Computed values

Task: estimate the GGA-PBEsol result for Cu2NiSiSe4 (space group Fmm2).
Answer: electronic DOS in a window of about ±0.4 eV centered on the Fermi energy 0.640 states/eV per atom and maximum atom-resolved spin moment 0.343 μ_B

Q: What does LDA give for Mo$_2$BSi (space group P6$_3$/mmc, No. 194) (remark: doubtful: it includes the strain energy of another functional's geometry)?
A: The formation enthalpy is -0.36 eV per atom.